* Sr₂CrVO₆ (space group P6₃mc, #186): r2SCAN+U formation enthalpy -2.8 eV per atom
* K₂CaSnO₄ (space group P2/m, #10): DFT (r2SCAN) formation enthalpy -2.1 eV per atom
* Rb₂FeBr₅ (space group P4/mmm, #123): r2SCAN+rVV10 formation enthalpy -1.4 eV per atom
* Ca₄LaAg₃ (space group I4/mcm, #140): DFT (r2SCAN) formation enthalpy -0.2 eV per atom
* KTlPb₂S₃ (space group P2₁/m, #11): r2SCAN+rVV10 formation enthalpy -0.7 eV per atom
* Li₃CuMn₂S₄ (space group I4̄2m, #121): DFT (PBE) formation enthalpy -0.9 eV per atom
* Tl₂HgGeSe₄ (space group I4̄2m, #121): r2SCAN+rVV10 formation enthalpy -0.4 eV per atom
* Sr₂BiSb₂ (space group I4/mmm, #139): DFT (r2SCAN) formation enthalpy -0.8 eV per atom
* CsBiScF7 (space group Cmcm): hybrid DFT (HSE06) formation enthalpy -3.2 eV per atom
* Cs₂NbSCl₅ (space group I4mm, #107): DFT (PBE) formation enthalpy -1.6 eV per atom
* Mn₂FeF₆ (space group Pnnm, #58): r2SCAN+U formation enthalpy -2.8 eV per atom
* Mn₅Co₃Si₂ (space group I4₁md, #109): r2SCAN+rVV10 formation enthalpy -0.3 eV per atom
* Al2CrF9 (space group P-3m1): r2SCAN+U formation enthalpy -3.6 eV per atom
* KBaBiF6 (space group P3): hybrid DFT (HSE06) formation enthalpy -3.1 eV per atom
* Na₃Mn₂AuO₆ (space group P1̄, #2): r2SCAN+U+rVV10 formation enthalpy -1.7 eV per atom
* Cs₂PdBr₄ (space group Cmce, #64): DFT (r2SCAN) formation enthalpy -1.4 eV per atom